Computed values

- Ge-Si bond oxidation in SiGe (modeled as a GeH2(OH)-SiH3 cluster) by peracetic acid (PAA) in aqueous solution, stepwise oxidation mechanism, 3 additional explicit waters, etchant concentration 1 mol/L: LC-ωPBE-D3(BJ)/SMD//B3LYP-D4 (remark: this method missed its lab check; the change with temperature is unreliable; ωB97M-V's barriers for Ge and SiGe are far above those from measured etch rates) log10 k (Eyring, per bond, k in s⁻¹, 80 °C, 1 M etchant) -3.7
- cleavage of the Si-N bond in Si(OH)3-NHSiH3 (Si3N4 cluster model) by aqueous F⁻ in the presence of NH4⁺, with 3 extra water molecules treated explicitly, 1 mol L⁻¹ preassembled etchant, via an associative pathway: PBE0-D3(BJ)/SMD//B3LYP-D4 (remark: this method missed its lab check; the change with temperature is unreliable; ωB97M-V's Si-N barriers are far below those from measured etch rates) log10 of the Eyring rate constant per bond (s⁻¹) at 80 °C and 1 M preassociated etchant 4.9
- Si–Si scission by aqueous NH4⁺/HF2⁻ in SiH2(SiH3)-SiH3 (Si cluster model), with 3 extra water molecules treated explicitly, 1 mol L⁻¹ preassembled etchant, via an associative pathway: r2SCAN-D4/SMD//B3LYP-D4 (remark: this method missed its lab check; the change with temperature is unreliable) log10 of the Eyring rate constant per bond (s⁻¹) at 80 °C and 1 M preassociated etchant -4.1
- Si–C bond-breaking reaction of Si(OH)F2-CH2SiH3 (a cluster modeling SiC or SiCO) with F⁻ in water, 3 additional explicit water molecules, 1 M etchant, associative mechanism: PBE0-D3(BJ)/SMD//B3LYP-D4 (remark: this method missed its lab check; the change with temperature is unreliable) log10 k (Eyring, per bond, k in s⁻¹, 80 °C, 1 M etchant) -9.5
- breaking of the Ga-Sb bond in a cluster model of GaSb, Ga(OH)2(H2O)-SbH2, on reaction with HCl in the aqueous phase, via initial addition of the incoming ligand to the metal, 1 M etchant as a preformed complex, 3 added explicit waters: LC-ωPBE-D3(BJ)/SMD//B3LYP-D4 (remark: this method missed its lab check; the change with temperature is unreliable; the metal has fewer neighbors than in many solids, so may react far more easily than its film; the metal may hold too few waters; ωB97M-V's barriers on metals are below measured ones) log10 of the Eyring rate constant per bond (s⁻¹) at 80 °C and 1 M preassociated etchant 0.2
- silicon nitride wet-etch step in which aqueous HF with acetic acid breaks the Si-N bond of the model cluster Si(NHSiH3)2F-NHSiH3, with 3 extra water molecules treated explicitly, 1 mol L⁻¹ preassembled etchant, via an associative pathway: LC-ωPBE-D3(BJ)/SMD//B3LYP-D4 (remark: this method missed its lab check; the change with temperature is unreliable; ωB97M-V's Si-N barriers are far below those from measured etch rates) log10 of the Eyring rate constant per bond (s⁻¹) at 80 °C and 1 M preassociated etchant 3.9
- aqueous cleavage of the Si-O bond of Si(OH)3-OH by water (helped by H3PO4), 3 additional explicit water molecules, 1 M etchant, associative mechanism: LC-ωPBE-D3(BJ)/SMD//B3LYP-D4 (remark: this method missed its lab check; the change with temperature is unreliable) log10 k (Eyring, per bond, k in s⁻¹, 80 °C, 1 M etchant) -0.4, log10 k (Eyring, per bond, k in s⁻¹, 160 °C, 1 M etchant) 0.1
- breaking of the In-P bond in a cluster model of InP, InCl2(H2O)-PH2, on reaction with H3PO4 in the aqueous phase, 3 added explicit waters, c(etchant) = 1 mol/L, via initial addition of the new group to the metal: LC-ωPBE-D3(BJ)/SMD//B3LYP-D4 (remark: this method missed its lab check; the change with temperature is unreliable; the metal has fewer neighbors than in many solids, so may react far more easily than its film; the metal may hold too few waters; ωB97M-V's barriers on metals are below measured ones) log10 k (Eyring, per bond, k in s⁻¹, 80 °C, 1 M etchant) 5.8, log10 k (Eyring, per bond, k in s⁻¹, 160 °C, 1 M etchant) 5.1